Compound  Symmetry  Theory  Density [g/cm³]  Mean distance to the nearest neighbour [Å]  Lattice constant a [Å]  Lattice constant b [Å]  Lattice constant c [Å]  Mean distance from the Al site to its 4 nearest neighbours [Å]
MgAl$_{2}$Te$_{4}$  Ama2  r²SCAN  4.242  2.634  8.728  8.769  12.04  2.659